First-principles data

crystal; space group; case; method; result
NiPdCo₅; Cm, #8; +2% (001) biaxial strain; DFT (PBE); "longest distance from Pd to its first shell of neighbours 2.623 Å; strain normal to the (001) plane -2.220 %"
Pd₂Ag₃LiH₄; Amm2, #38; -1% axial strain in the [100] direction; DFT (r2SCAN); longest distance from Pd to its first shell of neighbours 1.703 Å
FePtPdNi; Pmmm; +1.2% biaxial strain in the (100) plane; DFT (PBEsol); "longest distance from Pd to its first shell of neighbours 2.718 Å; strain normal to the (100) plane -1.530 %"
PdPt₅Ge₂Si; Amm2, #38; +1.6% (001) biaxial strain; DFT (PBEsol); "longest distance from Pd to its first shell of neighbours 2.891 Å; strain normal to the (001) plane -2.108 %"